With DFT (r2SCAN), we obtain for YHf4N5 (I4/m) a density of 12.01 g/cm³, an energy above competing phases of 55 meV/atom, a cohesive energy of 7.24 eV/atom and a states at Fermi level of 0.28 per eV per atom.

With DFT (r2SCAN), we obtain for Hf2ZrCo2Si3 (Cmcm) a density of 8.89 g/cm³, an energy above competing phases of 19 meV/atom, a cohesive energy of 6.06 eV/atom and a states at Fermi level of 0.52 per eV per atom.

With r2SCAN+rVV10, we obtain for tetragonal Ca$_{10}$Bi$_{4}$O$_{3}$ (I4/mmm) a density of 5.21 g/cm³, an energy above competing phases of 82 meV/atom, a cohesive energy of 4.16 eV/atom and a states at Fermi level of 0.38 per eV per atom.

With DFT (r2SCAN), we obtain for Ba3Ga4O9 (P-1) a density of 5.17 g/cm³, an energy above competing phases of -19 meV/atom and a cohesive energy of 5.22 eV/atom.

With DFT (r2SCAN), we obtain for tetragonal Pt$_{5}$GaP (P4/mmm) a density of 16.94 g/cm³, an energy above competing phases of -15 meV/atom, a cohesive energy of 5.43 eV/atom and a states at Fermi level of 0.14 per eV per atom.

Calculations on RbNa2HoBr6 (C2) with r2SCAN+rVV10 yield a density of 3.57 g/cm³ and an energy above competing phases of 22 meV/atom.

With DFT (r2SCAN), we obtain for cubic GeTe (Fm$\bar{3}$m) a density of 6.23 g/cm³, an energy above competing phases of 70 meV/atom and a cohesive energy of 3.07 eV/atom. When GeTe (Fm-3m) is measured, the density is 6.14 g/cm³ (halite). When GeTe (R3m) is measured, the cohesive energy is 589 kJ/mol, or 3.05 eV per atom (heats of formation).

With r2SCAN+U, we obtain for orthorhombic Fe$_{3}$O$_{4}$ (Imma) a density of 5.11 g/cm³. Measurements on Fe3O4 (magnetite, inverse spinel, Fd-3m) find a density of 5.18 g/cm³.